Calculated properties

Compound; Symmetry; System; Theory; Remark; Isotropic component of the germanium-73 hyperfine tensor [MHz]; b(⁷³Ge) (hyperfine tensor with A∥ = a + 2b) [MHz]
rutile GeO2; P42/mnm; Mo on Ge's site, charge 0, spin 1, about D2h symmetry, nucleus: Ge with 6 O at 1.86 to 1.92 Å, 2.92 Å from the atom with the most spin, mean of 2 alike; PBEsol on HSE06 geometries; the isotropic part lacks core polarization; -28.3; -0.27
Ge (germanium); -; In substitutional adjacent to a monovacancy (In_Ge–V_Ge), at the measured lattice, charge -2, spin 1/2, about C2h symmetry, nucleus: Ge with 4 Ge at 2.44 to 2.45 Å, 4.13 Å from the atom with the most spin, mean of 4 alike, the lower in isotropic coupling's size of 2 such; HSE; "probably depends on the cell's size; sensitive to the k-mesh; the isotropic part lacks core polarization"; -2.92; -1.33
zinc-blende SiGe; F-43m; Ir on Si's site, an ordered alloy, charge 0, spin 1/2, about C3v symmetry, nucleus: Ge with 1 Ir at 2.39 Å and 3 Si at 2.39 Å, 2.39 Å from the atom with the most spin; DD-PBE0 on HSE06 geometries; "rough, as it's sensitive to the k-mesh; the isotropic part lacks core polarization"; -21.6; -7.52
C; Fd-3m; Ge on C's site next to a vacancy of C, charge -1, spin 1/2, about C2h symmetry, nucleus: Ge with 6 C at 2.00 to 2.02 Å, part of the defect, 2.02 Å from the atom with the most spin; PBEsol on HSE06 geometries; "not a gapped ground state in this method; the isotropic part lacks core polarization"; 24.4; -0.68
alpha-Al2O3; R-3c; Ge on Al's site next to Zn on Al's site, charge -1, spin 1/2, about C3 symmetry, nucleus: Ge with 6 O at 1.99 to 2.07 Å, part of the defect and with the most spin; r2SCAN on HSE06 geometries; "this charge is never the stable one; the isotropic part lacks core polarization"; -1529; -3.52